First-principles data

orthorhombic arsenic, under 0.5 GPa pressure by DFT-LDA → density of states within about 0.2 eV of the Fermi level 0.102 states/eV per atom
Co1 Fe1 Ni1 Pt1 [Pmmm, orthorhombic], under 6 GPa pressure by r2SCAN meta-GGA → density of states within about 0.2 eV of the Fermi level 0.577 states/eV per atom, spin polarisation near the Fermi level -45.62 %, largest spin moment on one atom 3.321 μB
PtNi3Ge4 [Pm] by r2SCAN+rVV10 → density of states within about 0.2 eV of the Fermi level 0.306 states/eV per atom
Au1 Cu2 In1 [F-43m, cubic], under 12 GPa pressure by DFT (PBEsol) → density of states within about 0.2 eV of the Fermi level 0.249 states/eV per atom, mean Fermi velocity 13.17 10⁵ m/s
Ga1 Nb1 S4 [R-3m, rhombohedral] by optB88-vdW → density of states within about 0.2 eV of the Fermi level 0.350 states/eV per atom
anti-CdI2-type silver oxide, (0001) in-plane biaxial strain of +1.5% by DFT-LDA → density of states within about 0.2 eV of the Fermi level 0.586 states/eV per atom, mean Fermi velocity 4.171 10⁵ m/s, energy relative to the unstrained cell 1.533 meV/atom, mean in-plane stress, positive in tension 1.291 GPa
zirconium disulfide [P-3m1, trigonal], with the lattice vectors of TiS2 by LDA+SOC → density of states within about 0.2 eV of the Fermi level 0.138 states/eV per atom
Al1 Co1 Ta1 [Cmmm, orthorhombic], under 1.5 GPa pressure by DFT (PBE) → density of states within about 0.2 eV of the Fermi level 0.811 states/eV per atom
Se1 Sn1 Te1 Zn1 [Pm, monoclinic] by rVV10 → density of states within about 0.2 eV of the Fermi level 0.136 states/eV per atom
GaSb [Fm-3m] by DFT (PBE) → density of states within about 0.2 eV of the Fermi level 0.592 states/eV per atom, mean Fermi velocity 11.29 10⁵ m/s
In2 P1 Sb1 [R3m, rhombohedral], under 2 GPa pressure by optB88-vdW (remark: doubtful) → density of states within about 0.2 eV of the Fermi level 0.060 states/eV per atom
δ-tungsten mononitride by DFT (PBE) → density of states within about 0.2 eV of the Fermi level 0.517 states/eV per atom, mean Fermi velocity 6.999 10⁵ m/s
ZrV3N4 [Pm-3m], on the lattice of Hf3ZrN4 by r2SCAN meta-GGA → density of states within about 0.2 eV of the Fermi level 1.047 states/eV per atom, spin polarisation near the Fermi level 88.29 %, largest spin moment on one atom 1.767 μB
SnZnS2 [P4mm] by vdW-DF-cx → density of states within about 0.2 eV of the Fermi level 0.180 states/eV per atom, mean Fermi velocity 4.460 10⁵ m/s
Bi2RuFeO6 [R3], +1% biaxial strain in the (0001) plane by r2SCAN meta-GGA → density of states within about 0.2 eV of the Fermi level 0.596 states/eV per atom, spin polarisation near the Fermi level 2.15 %, largest spin moment on one atom 3.927 μB
N4 Ta1 Ti1 W2 [P3m1, trigonal], under 3 GPa pressure by r2SCAN meta-GGA → density of states within about 0.2 eV of the Fermi level 0.476 states/eV per atom
distrontium rhodate [I4/mmm, tetragonal] by r2SCAN meta-GGA → density of states within about 0.2 eV of the Fermi level 0.301 states/eV per atom, spin polarisation near the Fermi level -85.76 %, largest spin moment on one atom 0.574 μB
Ge1 Pt4 V1 [P-6m2, hexagonal], (0001) in-plane biaxial strain of -2.4% by AM05 → density of states within about 0.2 eV of the Fermi level 0.996 states/eV per atom, spin polarisation near the Fermi level 29.50 %, largest spin moment on one atom 0.763 μB, energy relative to the unstrained cell 24.58 meV/atom, mean in-plane stress, positive in tension -11.19 GPa
WCr3N4 [P-6m2] by DFT (PBEsol) (remark: doubtful) → density of states within about 0.2 eV of the Fermi level 0.665 states/eV per atom
S4 Sn1 Ta1, isolated sheet by DFT (PBE) → density of states within about 0.2 eV of the Fermi level 0.434 states/eV per atom
Ge1 Hg2 O5 Sn1 [P3m1, trigonal] by PBE+D3(BJ) → density of states within about 0.2 eV of the Fermi level 0.191 states/eV per atom
K1 Li1 Mo1 N2 [P-4m2, tetragonal] by DFT (PBE) → density of states within about 0.2 eV of the Fermi level 0.168 states/eV per atom
Ge1 Ni1 Si1 Zr1 [Pmn2_1, orthorhombic] by LAK → density of states within about 0.2 eV of the Fermi level 0.263 states/eV per atom
Ge1 Si5 Sn2 [P3m1, trigonal], +0.5% uniaxial deformation along [11-20] by revTPSS → density of states within about 0.2 eV of the Fermi level 0.067 states/eV per atom